Simulation summary

* HfZrMo4N6 [P3m1]: WC (remark: doubtful: it includes the strain energy of another functional's geometry) heat of formation -0.87 eV atom⁻¹
* rhombohedral SnZnS2 [R3m]: rev-vdW-DF2 heat of formation -0.56 eV atom⁻¹
* monoclinic PdPtSe2 [C2/m]: PBE+D3(BJ) heat of formation -0.22 eV atom⁻¹
* cubic CsSb [F-43m]: DFT (r2SCAN) heat of formation 0.67 eV atom⁻¹
* rhombohedral BaPtZnGa [R3m]: DFT (PBE) heat of formation -0.60 eV atom⁻¹
* rhombohedral LiAgFeNi3O8 [R3m]: DFT (r2SCAN) (remark: doubtful: it includes the strain energy of another functional's geometry) heat of formation -1.12 eV atom⁻¹
* cubic KMo2O4 [Fd-3m]: DFT-LDA (remark: not the ground state; doubtful: it includes the strain energy of another functional's geometry) heat of formation -1.75 eV atom⁻¹
* LaScS3 [P3m1]: SevenNet-l3i5 (machine-learned potential) (remark: doubtful: it relaxed to a cell whose proportions differ from the given one's by over 8%) heat of formation -1.90 eV atom⁻¹
* CdZnSe2 [P-4m2]: DFT (PBEsol) heat of formation -0.60 eV atom⁻¹
* tetragonal ZnSnO2 [P4mm]: vdW-DF-cx heat of formation -1.25 eV atom⁻¹
* trigonal VPtSSe3 [P3m1]: DFT (PBEsol) (remark: doubtful: it includes the strain energy of another functional's geometry) heat of formation -0.53 eV atom⁻¹
* monoclinic ordered Sb2S1.5Te1.5 [C2/m]: SCAN (remark: doubtful: it includes the strain energy of another functional's geometry) heat of formation -0.12 eV atom⁻¹
* ZrSi3C2Ge2 [P3m1]: rev-vdW-DF2 heat of formation 0.04 eV atom⁻¹
* tetragonal Mn3Zn2Tl [P4/mmm]: DFT (PBE) heat of formation 0.24 eV atom⁻¹
* rhombohedral ScBiFe2O6 [R3]: DFT (PBEsol) heat of formation -1.76 eV atom⁻¹
* cubic Mn3Ge [Pm-3m]: DFT (r2SCAN) (remark: doubtful) heat of formation -0.07 eV atom⁻¹
* rhombohedral Hf2Zr2N3 [R3m]: DFT (r2SCAN) (remark: doubtful: it includes the strain energy of another functional's geometry) heat of formation -1.72 eV atom⁻¹
* MgMn3Se4 [P-4m2]: DFT (PBEsol) heat of formation -0.54 eV atom⁻¹
* trigonal Zn3SSe2 [P3m1]: DFT (PBEsol) heat of formation -0.71 eV atom⁻¹
* Sr2GeSi2O8 [P4bm]: SevenNet-l3i5 (machine-learned potential) heat of formation -2.64 eV atom⁻¹
* Pb2ZnReO6 [Fm-3m]: SevenNet-l3i5 (machine-learned potential) heat of formation -1.30 eV atom⁻¹
* tetragonal PbSnS2 [P4mm]: rev-vdW-DF2 heat of formation -0.49 eV atom⁻¹
* trigonal HfTi2Mo3N6 [P3m1]: DFT (r2SCAN) heat of formation -1.04 eV atom⁻¹
* RuFeCTe [Pmn21]: revPBE (remark: doubtful: it includes the strain energy of another functional's geometry) heat of formation 0.50 eV atom⁻¹